Computed values

HSE06 ΔSCF on r²SCAN+rVV10 geometries run on bare (100) face of MgO, surface Mg atom (bonded to 5 O, and to O of the adsorbate; 0.1 Å above the adsorbate-free surface's top heavy atom; one of 2 alike) beside intact adsorbed MoO2Cl2, adsorbed at an areal density of 0.71/nm² (remark: its lab check passed, but had no case like this; its calibration, in a metal, may not carry over; a bond of the surface opens) finished: Mg 2p3/2 binding energy (referenced to the vacuum level of the adsorbate-free surface, calibrated to one measured line) = 53.90 eV